Q: What does r2SCAN+rVV10 give for the etch step CH2F2(g) → CH2F (on 1 As) + F (on 1 Ga) (CH2F2 breaking its C-F bond) on adsorbate-free GaAs(110) (A_cell = 1.35 nm²) (remark: charges from the smooth valence density)?
A: The Bader effective charge of the reacting Ga atom at the reaction's saddle point is 0.92 e, the Bader effective charge of the reacting C atom at the reaction's saddle point is 0.86 e and the Bader effective charge of the reacting F atom at the reaction's saddle point is -0.67 e.

Task: estimate the r2SCAN+rVV10 result for the reaction H2(g) + Cl* → H* + HCl(g) (exchange with a surface group; the molecule's H atom bonds to the surface group's Cl atom, and the rest of the molecule stays on the surface) at a surface Ga atom on otherwise bare GaN(10-10) (co-adsorbed H on an adjacent N, slab supercell with 1.32 nm² surface area per side) (remark: the saddle covers only part of the step).
Answer: Bader partial charge of the reacting gallium atom at the transition state 1.64 e and Bader partial charge of the reacting chlorine atom at the transition state -0.65 e